Relaxed structures from a DFT study of an O vacancy near the interface of nitrided SiO2 on Si(001)

They can include metastable forms and reference structures, such as a clean host or a free molecule. Learned potentials proposed many of the starting structures, and made any amorphous part.

A periodic cell (H5N9O78Si169), relaxed in r2SCAN:
261
Lattice="12.1738 0 0 0 12.1738 0 0.1774 0.0424 29.7856" pbc="T T T"
O 0.742 5.768 0.107
O 4.859 9.855 0.175
O 7.217 2.604 0.292
Si 10.714 11.697 0.331
Si 1.623 0.282 0.361
Si 4.024 5.384 0.541
Si 8.772 3.032 0.563
O 1.266 3.414 0.639
Si 10.762 7.891 0.586
Si 6.367 10.348 0.606
Si 5.787 1.917 0.654
Si 8.481 7.014 0.735
Si 3.412 9.288 0.727
Si 0.071 6.345 1.532
Si 9.788 1.241 1.731
Si 1.403 2.207 1.737
Si 10.943 9.872 1.823
Si 4.848 3.666 1.889
Si 8.606 4.967 1.867
Si 3.75 7.293 1.865
Si 7.343 8.648 1.927
Si 6.109 0.037 1.984
Si 2.418 10.944 1.973
Si 11.634 1.845 3.091
Si 10.55 5.456 3.074
Si 1.827 6.765 3.107
Si 8.017 0.622 3.215
Si 3.069 2.979 3.237
Si 6.73 4.334 3.183
Si 5.541 7.924 3.247
Si 9.159 9.3 3.257
Si 0.591 10.314 3.252
Si 4.243 11.655 3.29
Si 9.844 7.337 4.441
Si 12.194 0.04 4.528
Si 7.364 2.489 4.523
Si 11.04 3.662 4.504
Si 2.416 4.895 4.47
Si 6.134 6.11 4.595
Si 1.24 8.512 4.581
Si 4.883 9.773 4.566
Si 3.689 1.259 4.678
Si 8.561 11.043 4.664
Si 1.82 0.642 5.943
Si 5.554 1.884 5.942
Si 9.191 3.103 5.876
Si 0.644 4.298 5.895
Si 4.25 5.502 5.873
Si 8.008 6.739 5.863
Si 11.585 7.934 5.913
Si 3.068 9.152 5.923
Si 6.703 10.398 5.939
Si 10.409 11.639 5.957
Si 7.351 8.552 7.25
Si 6.116 0.049 7.299
Si 9.784 1.299 7.278
Si 1.241 2.494 7.278
Si 4.888 3.711 7.276
Si 8.579 4.927 7.255
Si 12.199 6.116 7.268
Si 3.671 7.318 7.268
Si 10.993 9.774 7.272
Si 2.445 10.979 7.276
Si 7.958 0.666 8.625
Si 11.597 1.908 8.644
Si 3.057 3.099 8.646
Si 6.726 4.34 8.614
Si 10.384 5.538 8.639
Si 1.845 6.729 8.638
Si 5.51 7.939 8.609
Si 9.158 9.177 8.627
Si 0.633 10.37 8.642
Si 4.268 11.615 8.627
Si 12.21 0.053 9.96
Si 3.653 1.263 9.987
Si 7.339 2.501 9.961
Si 11 3.734 10.006
Si 2.459 4.929 10.031
Si 6.115 6.147 10.012
Si 9.758 7.359 10.006
Si 1.216 8.542 10.007
Si 4.864 9.769 9.964
Si 8.554 11.009 9.976
Si 5.495 1.898 11.295
Si 9.161 3.131 11.323
Si 6.695 10.399 11.293
Si 10.396 11.627 11.31
Si 1.837 0.637 11.358
Si 0.628 4.332 11.404
Si 4.287 5.566 11.395
Si 7.939 6.749 11.379
Si 11.567 7.961 11.392
Si 3.032 9.168 11.353
Si 6.055 0.052 12.622
Si 9.807 1.3 12.626
Si 1.276 2.475 12.71
Si 4.955 3.714 12.693
Si 8.55 4.91 12.744
Si 7.303 8.607 12.684
Si 10.986 9.835 12.71
Si 2.391 10.967 12.739
Si 12.136 6.141 12.791
Si 3.625 7.395 12.773
Si 7.915 0.726 13.858
Si 11.617 1.865 14.046
Si 3.153 3.074 14.018
Si 9.127 9.282 14.005
Si 4.243 11.591 14.022
Si 6.743 4.306 14.126
Si 1.777 6.758 14.149
Si 5.488 8.039 14.079
Si 10.306 5.517 14.186
Si 0.58 10.379 14.186
Si 8.496 11.171 15.275
Si 3.723 1.244 15.386
Si 7.373 2.409 15.396
Si 2.465 4.85 15.368
Si 6.056 6.169 15.398
Si 9.589 7.459 15.374
Si 12.161 0.077 15.52
Si 10.994 3.622 15.495
Si 4.918 9.878 15.502
Si 1.105 8.534 15.607
Si 5.725 1.27 16.628
Si 9.36 2.416 16.675
Si 0.833 3.877 16.725
Si 4.137 5.825 16.679
Si 7.608 7.32 16.676
Si 6.591 11.195 16.678
Si 10.089 12.187 16.676
Si 1.839 0.921 16.754
Si 3.158 8.889 16.768
Si 11.264 8.086 16.876
O 3.66 7.354 17.016
H 10.786 9.489 16.986
O 1.35 2.409 17.281
O 8.271 6.293 17.796
H 5.545 1.785 18.012
O 0.7 4.872 18.005
O 2.324 12.168 18.025
O 9.109 3.161 18.145
O 4.312 5.16 18.169
N 9.949 11.328 18.214
N 7.143 10.72 18.32
N 3.146 9.523 18.4
O 0.469 10.445 18.386
Si 6.789 8.996 18.494
Si 2.018 10.773 18.813
Si 8.448 11.607 19.078
Si 11.158 7.486 19.241
Si 11.22 10.582 19.165
O 8.182 1.055 19.293
Si 8.367 6.711 19.355
Si 8.431 2.664 19.527
Si 0.872 5.31 19.548
O 7.963 8.306 19.459
Si 4.402 8.822 19.458
Si 3.93 5.635 19.683
O 0.44 6.873 19.66
O 6.965 3.318 19.846
O 4.108 7.248 19.827
N 9.96 6.275 19.857
O 2.405 5.184 20.034
N 10.954 9.043 20.021
O 7.138 5.974 20.05
O 11.35 11.711 20.344
O 11.946 4.456 20.389
O 2.046 10.944 20.418
O 8.767 11.114 20.595
Si 6.531 4.637 20.691
O 4.924 4.818 20.677
N 9.435 3.291 20.83
Si 10.398 4.82 20.789
O 4.265 9.668 20.867
Si 10.101 11.66 21.383
Si 3.064 10.501 21.597
Si 10.804 9.031 21.764
O 9.846 0.878 22.061
O 7.23 4.653 22.151
O 9.53 8.165 22.237
Si 9.343 2.372 22.337
O 3.544 11.885 22.28
O 10.441 5.304 22.355
O 10.524 10.503 22.402
O 12.147 8.515 22.512
O 2.348 9.588 22.726
O 5.89 0.47 23.081
O 7.9 2.177 23.085
O 10.417 2.947 23.387
Si 4.349 0.278 23.545
Si 7.045 5.566 23.472
O 5.445 5.67 23.536
O 7.571 7.096 23.47
Si 10.974 4.439 23.619
Si 1.057 9.099 23.568
O 0.408 4.439 23.66
Si 8.839 8.087 23.707
Si 7.023 1.168 24.01
O 2.905 5.209 23.991
O 3.88 1.73 24.132
O 8.453 9.559 24.308
O 0.483 10.307 24.479
H 9.761 7.46 24.645
O 1.429 7.9 24.589
O 7.937 12.163 24.584
Si 1.592 4.62 24.728
O 7.724 4.75 24.691
Si 4.357 5.426 24.669
O 4.194 11.364 24.737
O 10.342 4.963 25.005
O 10.338 11.394 25.032
Si 8.787 10.922 25.141
O 6.202 1.895 25.248
Si 4.647 2.418 25.419
O 4.689 4.041 25.446
O 1.893 3.262 25.541
O 4.432 6.74 25.613
Si 8.945 4.583 25.742
Si 11.729 10.88 25.667
O 1.18 5.639 25.888
O 5.363 9.345 25.899
Si 0.926 7.206 25.964
Si 4.38 10.626 26.144
O 11.523 7.343 26.25
O 9.017 3.069 26.3
Si 5.248 7.828 26.501
O 0.384 12.009 26.471
O 2.988 9.998 26.711
O 8.435 10.707 26.703
O 6.734 7.299 26.772
O 11.315 9.804 26.794
N 3.783 2.013 26.881
O 8.716 5.585 26.97
Si 2.298 2.895 27.068
O 1.707 7.788 27.239
O 9.225 8.147 27.198
Si 10.823 8.361 27.284
O 4.875 11.719 27.253
O 10.8 1.418 27.456
Si 8.14 6.99 27.495
Si 9.401 2.194 27.613
Si 12.256 0.796 27.742
O 1.154 1.986 27.718
Si 2.87 8.75 27.749
H 7.275 1.275 27.845
O 4.309 7.98 27.819
N 8.243 0.979 27.897
Si 4.226 0.824 28.038
O 2.349 4.203 28.05
Si 8.472 11.479 28.124
O 9.579 3.249 28.849
O 11.325 8.131 28.79
O 9.895 11.259 28.895
O 2.962 0.402 28.968
O 5.361 1.471 28.994
O 7.318 10.772 29.014
O 7.893 6.877 29.073
H 5.108 5.623 29.165
O 2.546 9.215 29.248
N 0.225 0.078 29.335
Si 2.085 4.69 29.593

A periodic cell (H5N9O78Si169, charge +2), relaxed in HSE06:
261
Lattice="12.1738 0 0 0 12.1738 0 0.1774 0.0424 29.7856" pbc="T T T"
O 0.734 5.757 0.164
O 4.881 9.838 0.194
O 7.214 2.587 0.341
Si 10.702 11.738 0.35
Si 1.619 0.299 0.382
Si 8.759 3.052 0.584
Si 4.022 5.381 0.58
Si 10.763 7.882 0.622
Si 6.37 10.368 0.635
Si 5.779 1.913 0.685
O 1.289 3.402 0.665
Si 3.432 9.281 0.741
Si 8.489 7 0.758
Si 0.067 6.338 1.582
Si 9.792 1.263 1.755
Si 1.411 2.206 1.771
Si 10.942 9.883 1.82
Si 4.851 3.662 1.92
Si 8.605 4.966 1.908
Si 3.752 7.29 1.895
Si 7.349 8.646 1.928
Si 6.099 0.037 2.023
Si 2.421 10.937 1.974
Si 11.642 1.838 3.119
Si 10.555 5.438 3.105
Si 1.835 6.755 3.14
Si 8.027 0.612 3.229
Si 6.733 4.319 3.212
Si 3.079 2.966 3.268
Si 5.554 7.914 3.257
Si 9.169 9.285 3.259
Si 0.596 10.299 3.253
Si 4.236 11.638 3.314
Si 0.033 0.018 4.538
Si 7.376 2.468 4.539
Si 11.052 3.645 4.532
Si 2.426 4.88 4.495
Si 9.854 7.323 4.452
Si 6.143 6.1 4.611
Si 1.247 8.504 4.598
Si 4.891 9.754 4.579
Si 3.696 1.239 4.702
Si 8.574 11.023 4.67
Si 9.204 3.072 5.892
Si 0.659 4.27 5.918
Si 4.265 5.481 5.887
Si 8.023 6.714 5.87
Si 11.597 7.91 5.926
Si 3.082 9.127 5.937
Si 6.718 10.37 5.942
Si 1.831 0.61 5.96
Si 5.574 1.85 5.95
Si 10.426 11.603 5.964
Si 6.134 0.012 7.305
Si 9.798 1.258 7.282
Si 1.254 2.458 7.293
Si 4.914 3.678 7.271
Si 8.595 4.897 7.259
Si 12.215 6.09 7.28
Si 3.685 7.291 7.281
Si 7.367 8.522 7.253
Si 11.012 9.742 7.287
Si 2.467 10.949 7.293
Si 7.977 0.616 8.628
Si 11.61 1.854 8.649
Si 3.093 3.053 8.634
Si 6.747 4.298 8.613
Si 10.4 5.499 8.643
Si 1.866 6.686 8.649
Si 5.533 7.903 8.614
Si 9.175 9.135 8.631
Si 4.298 11.571 8.642
Si 0.661 10.323 8.656
Si 3.681 1.224 9.986
Si 7.356 2.451 9.951
Si 11.017 3.685 9.994
Si 2.508 4.873 10.016
Si 6.143 6.105 10.007
Si 9.775 7.317 10.009
Si 1.252 8.494 10.025
Si 4.896 9.723 9.98
Si 8.568 10.957 9.982
Si 12.224 12.173 9.971
Si 1.865 0.583 11.347
Si 5.521 1.855 11.296
Si 9.178 3.072 11.307
Si 6.727 10.34 11.318
Si 10.41 11.55 11.317
Si 0.681 4.24 11.354
Si 4.327 5.522 11.392
Si 7.96 6.697 11.383
Si 11.592 7.901 11.387
Si 3.077 9.109 11.374
Si 9.82 1.237 12.604
Si 6.065 12.176 12.617
Si 1.301 2.404 12.706
Si 4.995 3.679 12.692
Si 8.578 4.848 12.728
Si 12.227 6.047 12.708
Si 7.334 8.538 12.716
Si 10.985 9.752 12.73
Si 2.408 10.918 12.726
Si 3.704 7.34 12.8
Si 7.928 0.684 13.837
Si 11.631 1.745 14.028
Si 3.177 3.045 13.995
Si 4.247 11.548 14.015
Si 6.779 4.279 14.141
Si 10.448 5.329 14.066
Si 1.827 6.686 14.1
Si 9.159 9.134 14.063
Si 5.551 7.991 14.165
Si 0.595 10.318 14.166
Si 8.395 11.079 15.229
Si 3.709 1.211 15.347
Si 9.861 7.199 15.295
Si 7.375 2.355 15.38
Si 2.524 4.826 15.354
Si 11.053 3.497 15.464
Si 6.188 6.129 15.505
Si 1.159 8.465 15.534
Si 4.9 9.866 15.538
Si 12.126 12.142 15.538
Si 5.685 1.29 16.615
Si 9.972 12.051 16.63
Si 1.812 0.9 16.698
Si 9.355 2.371 16.661
Si 0.876 3.843 16.692
Si 4.186 5.825 16.687
Si 8.043 7.005 16.678
Si 3.131 8.838 16.739
Si 6.491 11.227 16.692
O 7.816 8.705 16.825
Si 11.4 8.002 16.853
H 10.835 9.384 16.864
O 3.707 7.351 17.095
O 1.368 2.377 17.265
H 5.517 1.818 17.996
O 0.739 4.846 17.972
O 2.296 12.145 17.984
O 9.151 3.206 18.092
Si 8.249 9.566 18.11
O 4.285 5.125 18.173
N 9.621 10.863 18.238
N 2.873 9.467 18.427
O 0.318 10.507 18.358
N 7.102 10.843 18.366
Si 1.843 10.851 18.804
Si 8.48 6.784 18.999
Si 11.242 7.436 19.235
Si 11.104 10.458 19.196
Si 8.265 11.776 19.222
O 8.193 1.198 19.305
O 8.461 8.439 19.254
Si 8.458 2.81 19.496
Si 0.88 5.211 19.53
O 7.019 3.514 19.748
Si 3.885 5.519 19.678
O 7.161 6.14 19.666
N 9.994 6.213 19.668
O 0.507 6.796 19.687
Si 3.566 8.692 19.72
O 3.897 7.179 19.854
O 2.401 5.02 20.056
N 11.046 8.972 20.089
O 11.095 11.768 20.155
O 11.933 4.377 20.33
O 1.897 11.043 20.407
Si 6.634 4.881 20.542
Si 10.413 4.832 20.738
O 5.021 4.954 20.655
O 8.592 11.28 20.723
N 9.435 3.347 20.811
O 3.908 9.582 20.979
Si 10.028 11.735 21.391
Si 2.828 10.652 21.681
Si 10.755 9.025 21.818
O 7.385 5.029 21.955
O 9.917 0.965 22.067
O 9.407 8.27 22.249
Si 9.327 2.438 22.327
O 10.524 5.383 22.267
O 10.564 10.561 22.321
O 3.475 11.978 22.277
O 12.024 8.476 22.644
O 2.095 9.759 22.768
O 7.851 2.223 22.987
O 5.832 0.522 23.067
O 10.369 3.061 23.363
Si 7.063 5.668 23.416
O 5.465 5.549 23.459
Si 4.305 0.336 23.573
O 0.429 4.462 23.637
Si 10.999 4.529 23.576
O 7.45 7.233 23.551
Si 8.737 8.206 23.744
Si 0.916 9.133 23.679
Si 6.979 1.242 23.972
O 2.906 5.271 24.001
O 3.841 1.775 24.164
O 8.379 9.686 24.308
O 7.802 4.788 24.547
O 7.915 0.093 24.553
Si 4.384 5.452 24.633
H 9.69 7.577 24.65
O 1.436 7.95 24.628
O 0.34 10.312 24.584
Si 1.591 4.669 24.734
O 4.139 11.382 24.713
O 10.363 5.076 24.944
O 10.271 11.459 25.088
O 6.177 1.979 25.203
Si 8.715 11.024 25.179
Si 4.622 2.478 25.441
O 4.671 4.097 25.466
O 4.54 6.808 25.491
O 1.907 3.328 25.56
Si 8.971 4.653 25.675
Si 11.634 10.941 25.776
O 1.115 5.684 25.869
O 5.349 9.407 25.889
Si 0.897 7.249 25.994
Si 4.344 10.665 26.142
O 11.501 7.46 26.238
O 9.061 3.158 26.273
Si 5.261 7.883 26.469
O 0.329 12.07 26.513
O 2.971 10.014 26.713
O 8.347 10.799 26.727
O 6.734 7.385 26.817
N 3.784 2.077 26.908
O 8.681 5.66 26.873
O 11.236 9.887 26.917
Si 2.294 2.956 27.094
O 9.206 8.198 27.244
O 4.829 11.777 27.226
O 1.686 7.807 27.264
Si 10.799 8.408 27.341
O 10.798 1.521 27.5
Si 8.134 7.025 27.512
Si 9.393 2.287 27.613
O 1.158 2.031 27.723
Si 2.867 8.761 27.748
Si 12.238 0.869 27.786
O 4.285 7.966 27.756
N 8.232 1.07 27.874
H 7.268 1.375 27.857
Si 4.207 0.868 28.057
O 2.331 4.254 28.078
Si 8.442 11.574 28.152
O 11.318 8.091 28.818
O 9.524 3.329 28.861
O 9.867 11.352 28.91
O 2.947 0.442 28.981
O 5.352 1.48 29.02
O 7.939 6.817 29.083
O 7.306 10.871 29.059
H 5.101 5.627 29.202
O 2.58 9.211 29.253
N 0.213 0.131 29.363
Si 2.081 4.697 29.637

A periodic cell (H5N9O78Si169, charge +1, net moment 1 μB), relaxed in HSE06:
261
Lattice="12.1738 0 0 0 12.1738 0 0.1774 0.0424 29.7856" pbc="T T T"
O 0.733 5.753 0.16
O 4.882 9.835 0.191
O 7.214 2.588 0.34
Si 10.704 11.734 0.346
Si 1.618 0.297 0.378
Si 8.761 3.049 0.581
Si 4.02 5.378 0.579
Si 10.765 7.885 0.617
Si 6.373 10.366 0.626
Si 5.779 1.911 0.679
O 1.286 3.402 0.668
Si 3.432 9.278 0.735
Si 8.493 6.997 0.752
Si 0.068 6.339 1.577
Si 9.792 1.259 1.753
Si 1.41 2.202 1.771
Si 10.942 9.882 1.823
Si 4.851 3.659 1.919
Si 8.607 4.963 1.906
Si 3.752 7.288 1.893
Si 7.35 8.643 1.923
Si 6.101 0.034 2.017
Si 2.421 10.934 1.971
Si 11.642 1.835 3.119
Si 10.557 5.438 3.103
Si 1.835 6.754 3.139
Si 8.026 0.609 3.228
Si 6.734 4.318 3.211
Si 3.079 2.963 3.268
Si 5.556 7.913 3.255
Si 9.167 9.283 3.259
Si 0.598 10.298 3.254
Si 4.237 11.636 3.311
Si 0.033 0.017 4.54
Si 7.376 2.466 4.539
Si 11.053 3.644 4.531
Si 2.426 4.878 4.495
Si 9.853 7.322 4.454
Si 6.143 6.099 4.61
Si 1.247 8.503 4.599
Si 4.892 9.752 4.578
Si 3.696 1.237 4.701
Si 8.572 11.021 4.671
Si 9.203 3.071 5.893
Si 0.659 4.269 5.919
Si 4.265 5.48 5.888
Si 8.023 6.713 5.873
Si 11.597 7.909 5.928
Si 3.083 9.125 5.939
Si 6.717 10.368 5.946
Si 1.832 0.609 5.963
Si 5.573 1.849 5.952
Si 10.425 11.601 5.967
Si 6.132 0.011 7.309
Si 9.797 1.258 7.286
Si 1.254 2.458 7.295
Si 4.913 3.677 7.274
Si 8.595 4.896 7.262
Si 12.216 6.089 7.283
Si 3.685 7.289 7.284
Si 7.366 8.52 7.258
Si 11.012 9.741 7.291
Si 2.466 10.947 7.297
Si 7.975 0.616 8.632
Si 3.092 3.054 8.639
Si 6.746 4.298 8.617
Si 10.401 5.499 8.645
Si 5.531 7.901 8.621
Si 9.174 9.134 8.636
Si 4.296 11.571 8.648
Si 11.609 1.855 8.654
Si 1.866 6.686 8.655
Si 0.661 10.322 8.661
Si 3.678 1.225 9.992
Si 7.355 2.452 9.956
Si 11.018 3.686 10
Si 2.507 4.873 10.023
Si 6.141 6.102 10.014
Si 9.777 7.315 10.014
Si 1.252 8.494 10.032
Si 4.893 9.722 9.988
Si 8.565 10.956 9.987
Si 12.224 12.173 9.975
Si 5.519 1.859 11.302
Si 9.178 3.073 11.312
Si 6.725 10.338 11.325
Si 10.408 11.549 11.321
Si 1.863 0.584 11.354
Si 0.68 4.243 11.365
Si 4.324 5.522 11.404
Si 7.961 6.696 11.386
Si 11.593 7.899 11.396
Si 3.074 9.108 11.386
Si 9.822 1.237 12.607
Si 6.059 12.178 12.621
Si 1.298 2.405 12.716
Si 4.989 3.676 12.707
Si 8.575 4.849 12.735
Si 12.232 6.05 12.724
Si 7.333 8.534 12.721
Si 10.984 9.753 12.735
Si 2.405 10.921 12.736
Si 3.702 7.34 12.814
Si 7.927 0.685 13.834
Si 11.628 1.743 14.04
Si 3.17 3.043 14.014
Si 4.246 11.55 14.023
Si 10.444 5.331 14.074
Si 1.827 6.696 14.125
Si 9.158 9.134 14.066
Si 6.776 4.285 14.152
Si 5.553 7.993 14.172
Si 0.589 10.32 14.175
Si 8.393 11.083 15.228
Si 9.861 7.202 15.304
Si 3.691 1.204 15.366
Si 7.37 2.353 15.378
Si 2.526 4.828 15.373
Si 11.047 3.497 15.472
Si 6.177 6.132 15.521
Si 4.891 9.861 15.538
Si 1.172 8.485 15.555
Si 12.122 12.143 15.553
Si 5.679 1.289 16.611
Si 9.968 12.042 16.641
Si 1.801 0.888 16.741
Si 9.346 2.367 16.667
Si 0.87 3.847 16.704
Si 4.176 5.84 16.722
Si 8.036 7.016 16.681
Si 6.483 11.226 16.682
O 7.823 8.718 16.818
Si 3.131 8.883 16.79
Si 11.404 8.01 16.857
H 10.818 9.384 16.855
O 3.689 7.367 17.036
O 1.355 2.379 17.269
H 5.523 1.825 17.99
O 0.715 4.851 17.974
O 2.256 12.152 18.026
O 9.122 3.216 18.087
Si 8.24 9.575 18.112
O 4.262 5.184 18.214
N 9.626 10.873 18.234
N 7.108 10.865 18.348
N 2.919 9.493 18.419
O 0.323 10.489 18.352
Si 1.871 10.794 18.82
Si 8.462 6.796 19.003
Si 11.233 7.438 19.241
Si 11.121 10.46 19.192
Si 8.264 11.791 19.213
O 8.175 1.211 19.306
O 8.455 8.45 19.254
Si 8.427 2.826 19.494
Si 0.871 5.207 19.54
Si 4.069 8.787 19.556
O 6.989 3.53 19.746
Si 3.837 5.624 19.721
O 7.144 6.15 19.658
N 9.972 6.218 19.668
O 0.472 6.779 19.704
O 3.747 7.228 19.922
O 2.379 4.991 20.063
N 11.033 8.976 20.087
O 11.096 11.772 20.151
O 11.908 4.363 20.32
O 1.876 11.011 20.421
Si 6.591 4.902 20.533
Si 10.397 4.835 20.728
O 4.991 4.999 20.668
O 8.589 11.289 20.712
N 9.412 3.354 20.806
O 4.025 9.679 20.925
Si 10.027 11.737 21.38
Si 2.883 10.595 21.63
Si 10.764 9.031 21.812
O 7.369 5.037 21.942
O 9.908 0.966 22.061
Si 9.314 2.437 22.314
O 10.516 5.382 22.262
O 9.423 8.262 22.253
O 10.549 10.564 22.318
O 3.44 11.96 22.286
O 12.034 8.493 22.64
O 2.166 9.707 22.757
O 7.839 2.216 22.98
O 5.822 0.508 23.064
O 10.353 3.059 23.357
Si 7.063 5.667 23.404
O 5.468 5.547 23.472
Si 4.284 0.319 23.551
O 0.424 4.452 23.634
Si 10.994 4.523 23.562
O 7.457 7.229 23.556
Si 0.96 9.134 23.648
Si 8.746 8.2 23.74
Si 6.969 1.229 23.96
O 2.905 5.259 24.002
O 3.837 1.766 24.155
O 8.384 9.679 24.308
O 7.919 0.09 24.547
O 7.808 4.782 24.534
Si 4.382 5.442 24.635
O 1.429 7.947 24.627
O 0.38 10.32 24.559
Si 1.588 4.661 24.727
H 9.692 7.575 24.655
O 4.144 11.389 24.725
O 10.369 5.069 24.939
O 10.285 11.451 25.07
O 6.175 1.966 25.199
Si 8.727 11.022 25.163
Si 4.619 2.463 25.427
O 4.666 4.083 25.466
O 4.534 6.792 25.505
O 1.897 3.319 25.559
Si 8.973 4.652 25.661
Si 11.655 10.932 25.743
O 1.119 5.677 25.865
O 5.346 9.399 25.893
Si 0.896 7.243 25.985
Si 4.344 10.661 26.14
O 9.061 3.159 26.274
O 11.498 7.434 26.251
Si 5.256 7.875 26.471
O 0.33 12.063 26.506
O 2.97 10.011 26.717
O 8.363 10.802 26.716
O 6.731 7.384 26.826
N 3.781 2.064 26.901
O 8.682 5.661 26.861
O 11.25 9.875 26.884
Si 2.294 2.945 27.086
O 9.208 8.199 27.249
O 4.831 11.763 27.238
O 1.683 7.801 27.261
Si 10.804 8.407 27.331
O 10.8 1.517 27.498
Si 8.137 7.022 27.505
Si 9.396 2.286 27.608
O 1.159 2.023 27.724
Si 2.863 8.754 27.744
Si 12.239 0.86 27.776
H 7.271 1.369 27.836
O 4.282 7.961 27.761
N 8.236 1.068 27.875
Si 4.208 0.861 28.052
O 2.333 4.241 28.078
Si 8.448 11.57 28.142
O 11.319 8.114 28.817
O 9.528 3.325 28.86
O 9.871 11.347 28.906
O 2.95 0.44 28.984
O 5.349 1.482 29.017
O 7.947 6.806 29.078
O 7.312 10.866 29.051
H 5.101 5.624 29.203
O 2.577 9.205 29.252
N 0.214 0.125 29.358
Si 2.081 4.691 29.632
